When KNaTa2O6 in Fm-3m (biaxial ε∥ = -1.5%, (001) plane) is calculated with DFT-r2SCAN, the volume is 12 Å3/atom.

We ran SevenNet-0 (machine-learned potential) on Nb2CuCS2 in P3m1 (at 5 GPa) and found that its volume is 14 Å3/atom.